When rhombohedral Zn2GeO4 (gap: own, wavelength: 589, thickness: 500) is calculated with an independent-particle absorption spectrum (r2SCAN, shifted to HSE06's gap), the calculated optical absorption edge minus bandgap is 0.07 eV, the real refractive index (589 nm) is 1.77 and the double refraction for 589 nm light is 0.024. Measurements on it find a refractive index of 1.769 (at 589 nm, middle principal value).
When the lanthanum magnesium manganese oxide La2MgMnO6 [R-3] (gap: HSE06, wavelength: 193, thickness: 500) is calculated with an independent-particle absorption spectrum (r2SCAN+U, shifted to HSE06's gap), the calculated optical absorption edge minus bandgap is 0.26 eV, the real refractive index (193 nm) is 2.58 and the double refraction for 193 nm light is 0.146.
When the copper mercury indium telluride CuHgInTe3 [C2221] is calculated with an independent-particle absorption spectrum (r2SCAN, shifted to HSE06's gap), the calculated optical absorption edge minus bandgap is 0.05 eV, the double refraction for 589 nm light is 0.069 and the real refractive index (589 nm) is 3.98.
We ran an independent-particle absorption spectrum (r2SCAN, shifted to HSE06's gap) on double perovskite Ca2AlNbO6 and found that its calculated optical absorption edge minus bandgap is 0.18 eV, its double refraction for 589 nm light is 0.012 and its real refractive index (589 nm) is 2.08.
When Cu2CdSiTe4 [I-42m] (gap: HSE06, wavelength: 589, thickness: 500) is calculated with an independent-particle absorption spectrum (r2SCAN, shifted to HSE06's gap), the calculated optical absorption edge minus bandgap is 0.04 eV, the real refractive index (589 nm) is 3.78 and the double refraction for 589 nm light is 0.274.
When the copper phosphide CuP2 [P21/c] is calculated with an independent-particle absorption spectrum (r2SCAN, shifted to HSE06's gap), the calculated optical absorption edge minus bandgap is 0.43 eV, the double refraction for 589 nm light is 0.456 and the real refractive index (589 nm) is 4.49.
When CdSnAsP [I212121] is calculated with an independent-particle absorption spectrum (r2SCAN, shifted to HSE06's gap), the calculated optical absorption edge minus bandgap is 0.11 eV, the double refraction for 589 nm light is 0.104 and the real refractive index (589 nm) is 4.09.
When InSe3 [P1] is calculated with an independent-particle absorption spectrum (r2SCAN, shifted to HSE06's gap), the calculated optical absorption edge minus bandgap is 0.27 eV, the double refraction for 589 nm light is 0.701 and the real refractive index (589 nm) is 3.41.
We ran r2SCAN+U on the magnesium vanadium oxide Mg8V5O16 [P-1] (gap: own, wavelength: 589, thickness: 50) and found that its calculated optical absorption edge minus bandgap is 0.05 eV, its calculated Kane energy parameter of the lowest vertical band-to-band transition is 0.00 eV, its real refractive index (589 nm) is 1.97 and its double refraction for 589 nm light is 0.218.
We ran an independent-particle absorption spectrum (r2SCAN, shifted to HSE06's gap) on Gd3InO6 [Ia-3] (gap: HSE06, wavelength: 589, thickness: 500) and found that its calculated optical absorption edge minus bandgap is 0.11 eV, its real refractive index (589 nm) is 2.01 and its double refraction for 589 nm light is 0.000.
We ran an independent-particle absorption spectrum (r2SCAN, shifted to HSE06's gap) on PbZr3O4F6 [Fm-3m] and found that its calculated optical absorption edge minus bandgap is 0.90 eV, its double refraction for 589 nm light is 0.000 and its real refractive index (589 nm) is 1.99.
We ran an independent-particle absorption spectrum (r2SCAN, shifted to HSE06's gap) on BaMn6O12 [C2/m] and found that its calculated optical absorption edge minus bandgap is 0.00 eV.